DFT results

formula & symmetry & functional & formation energy from the elements [eV atom⁻¹] \\
\hline
Na2PuSnS4 & P2/m & DFT (r2SCAN) & -1.37 \\
cubic Ca$_5$Pd$_6$Ge$_6$ & Im-3m, #229 & DFT (r2SCAN) & -0.82 \\
orthorhombic CsMnHfS$_3$ & Cmcm, #63 & DFT (r2SCAN) & -1.53 \\
tetragonal MgZr$_6$Al & P4/mmm, #123 & DFT (r2SCAN) & -0.14 \\